PET-OMAD-S (machine-learned potential) predicts that LaCuGa (#189) has a stiffness matrix element C44 of 38.98 GPa, a Poisson's ratio (Voigt–Reuss–Hill average) of 0.271, a longitudinal sound speed in the polycrystalline material of 4.134 km s⁻¹, a vt (polycrystal) of 2.316 km s⁻¹ and a Debye temperature derived from elastic moduli of 283.1 K.
HSE06 predicts that Hg substituting for Al in MgAl2O4 spinel (Fd-3m) (1 in 16) (remark: doubtful: the k-mesh, or the interpolation on it, may be too coarse) has a theoretical maximum gap around the Fermi energy of 4.049 eV and a theoretical energy gap between occupied and unoccupied states of 0.437 eV.